Computed values

Within DFT-PBEsol, ordered Hf0.5Ti0.5O2 (#13) is found to have an avg. distance from Ti to its 6 NNs of 1.967 angstrom.